Calculated properties

otherwise pristine InP(001)-2×4 in the mixed-dimer model, reaction H2(g) + CH3* → H* + CH4(g) (exchange with a surface group; the molecule's H atom bonds to the surface group's C atom, and the rest of the molecule stays on the surface) at a surface In atom, H* on an P next to the site, 2.77 nm² cell; transition-state theory on RPBE//r²SCAN+rVV10 (remark: not checked against measurements); decadic logarithm of the rate per available site in 1/s, from the gas phase over the barrier, at 1 Torr and 400 °C: -10.4; decadic logarithm of the rate per available site in 1/s, from the gas phase over the barrier, at 1 Torr and 550 °C: -7.7; decadic logarithm of the rate per available site in 1/s, from the gas phase over the barrier, at 1 Torr and 700 °C: -5.9
amorphous indium zinc oxide with an atomic In:Zn ratio of 5:1, O atom (bonded to 4 In; 2.67 Å from the defect) at interstitial H (charge -1; as H on metal; nearest metals In at 2.0 Å, In at 2.0 Å, In at 2.7 Å, In at 3.1 Å and In at 3.2 Å); LAK on r²SCAN geometries (remark: such values missed their lab check; a learned potential made the glass; usually not the lowest form at this charge; includes a lasting rearrangement of the glass); ¹⁷O quadrupolar coupling constant C_Q: 2.81 MHz